DFT results

At the r²SCAN level, Sc4Zr2C3S3 (C2/c) shows a volume of 15.4 Å³/atom.
According to r²SCAN, WBaN3 (C2/m, no. 12) has a distance to the next valence band of 0.17 eV.
According to r2SCAN+rVV10 shifted to the HSE06 gap, Tl2RbBr4 (P2/m, no. 10) has a refractive index at long wavelengths of 2.36, an electronic permittivity of 5.57, a refractive index at 589 nm of 2.02, a birefringence at long wavelengths of 1.159, a birefringence at 589 nm of 0.320 and an onset of direct absorption at 1 per μm of 0.75 eV.
According to r²SCAN, MnCo3N4 (I-42m, no. 121) has a formation energy of -0.05 eV/atom.
At the r2SCAN+rVV10 level, Ag(O2)F2 (C2/m) shows a field gradient Vzz (Ag) of -14.1 ×10²¹ V/m², a field gradient's asymmetry (Ag) of 0.66, a field gradient Vzz (O) of 14.3 ×10²¹ V/m², a field gradient's asymmetry (O) of 0.02, a quadrupole coupling size (O) of 8.82 MHz and a highest NQR line (O) of 2.65 MHz.
At the r²SCAN level, Sn4AuCu2 (R-3m, no. 166) shows a field gradient Vzz (Cu) of -1.30 ×10²¹ V/m², a field gradient's asymmetry (Cu) of 0.00, a quadrupole coupling size (Cu) of 6.93 MHz and a highest NQR line (Cu) of 3.47 MHz.
According to r2SCAN+rVV10, C10H10Br2Cl4CuN2 (C2/c, no. 15) has an electron mass (along a) of 29 m_e.
At the r²SCAN level, MoTmO4Cl (C2/m, no. 12) shows a quadrupole coupling size (Cl) of 8.39 MHz and a highest NQR line (Cl) of 4.34 MHz.
At the r2SCAN+rVV10 level, Sm6US12 (R-3) shows a distance to the next valence band of 0.00 eV.
According to r²SCAN, PdTiHf4 (P4/mmm, no. 123) has a quadrupole coupling size (Pd) of 87.3 MHz and a highest NQR line (Pd) of 26.2 MHz.
At the r2SCAN+rVV10 level, Sc3SbTe2 (C2/c, no. 15) shows a formation energy of -1.27 eV/atom.
At the r2SCAN+rVV10 level, In2ScYTe4 (P2/m, no. 10) shows a calculated band gap with spin-orbit coupling of 0.00 eV.